First-principles data

[HSE] h-BN (P6_3/mmc, No. 194), at 8 GPa (remark: doubtful: the step to a band edge, which was taken from another method's bands, may not hold here): calculated band gap = 5.39 eV [observed: BN (h-BN, P63/mmc) at ambient pressure: band gap 6.1 eV]